{"compound": "β-Ga2O3", "space_group": "C2/m, #12", "system": "Ga-site In paired with a Ga vacancy, charge -2, spin 1/2, on the Ga site with 4 O at a mean 1.84 Å and the Ga site with 6 O at a mean 2.00 Å, about Cs symmetry, nucleus: Ga with 6 O at 1.87 to 2.19 Å, part of the defect, 6.53 Å from the atom with the most spin", "method": "PBEsol on HSE06 geometries", "remark": "the isotropic part lacks core polarization", "isotropic hyperfine parameter a(⁶⁹Ga) [MHz]": -4.96, "dipolar hyperfine coupling T(⁶⁹Ga) (A∥ = A_iso + 2T) [MHz]": 0.14}
{"compound": "gallium nitride (GaN)", "system": "Ga-site Mn paired with N-site P, charge 0, spin 2, about C3v symmetry, nucleus: Ga with 4 N at 1.93 to 1.98 Å, 2.86 Å from the atom with the most spin, mean of 3 alike", "method": "r²SCAN on HSE06 geometries", "remark": "the isotropic part lacks core polarization; in a test radical the isotropic part was over 25% off the all-electron value", "isotropic hyperfine parameter a(⁶⁹Ga) [MHz]": 7.43, "dipolar hyperfine coupling T(⁶⁹Ga) (A∥ = A_iso + 2T) [MHz]": 0.63}